Formula  Symmetry  Case  Method  Result
C3 N3 Nb4 Ta2  Pm  1:1 superlattice  DFT-LDA  N(E) within ~0.4 eV of EF 0.527 states/eV per atom
Cd2PCl  P3m1  -  PET-MAD-S 1.6 (machine-learned potential)  Hill shear modulus 8.38 GPa; Hill Young's modulus EH 23.21 GPa; elastic stiffness coefficient c11 68.09 GPa; elastic stiffness coefficient c12 42.62 GPa; elastic stiffness coefficient c13 16.36 GPa; elastic stiffness coefficient c33 38.98 GPa
Ce1 La1 S1 Se1 Ta2  P4mm  1:1 superlattice  SevenNet-l3i5 (machine-learned potential)  cell volume per atom 25.2 Å³/atom
platinum disulfide  -  freestanding sheet, two monolayers in the same orientation, sulfur above sulfur  rev-vdW-DF2  computed E_gap 1.37 eV
In2Te3  -  sheet  PBEsol+D3  N(E) within ~0.2 eV of EF 0.400 states/eV per atom
Co1 Fe1 Ni2 Pd2 Pt2  Pmmm  2:2 superlattice  DFT (PBE)  computed E_gap 0.00 eV
C1 N1 Nb1 Ta1  Pmm2  1:1 superlattice  MACE-MPA-0 (machine-learned potential)  cell volume per atom 11.3 Å³/atom
lanthanum scandate  P6₃/mmc  -  MACE-MPA-0 (machine-learned potential)  formation energy -3.64 eV/atom